Calculated properties

HSE06-D3(BJ)//r2SCAN+rVV10 with a CCSD(T) cluster correction gives the etch step (*O)3SiF + HF(g) + NH3(g) → (*O)2SiF2 + *OH + NH3(g) (HF breaking the Si-O back bond, with NH3 as the proton's relay) on α-cristobalite SiO2(101) with 4.9 NH2 per nm² (1.63 nm² cell) (remark: not checked against measurements; the surface is metastable, as it has a lower form) a co-adsorption energy of both molecules before reaction (negative if bound) of -1.03 eV, a reaction energy (from the separated reactants to the separated products) of 0.14 eV and a reaction energy (from the separated reactants to the adsorbed products, before desorption) of -0.16 eV.
r2SCAN+rVV10 gives the etch step (*N)2(*NH)SiF + HF(g) + HF(g) → (*N)(*NH)SiF2 + *NH + HF(g) (HF breaking the Si-N back bond (to *N), with a second HF as the proton's relay) on β-Si3N4(0001) with 6.0 OH and 6.0 NH per nm² (1.50 nm² cell) (remark: not checked against measurements; the surface is metastable, as it has a lower form) a co-adsorption energy of both molecules before reaction (negative if bound) of -1.19 eV.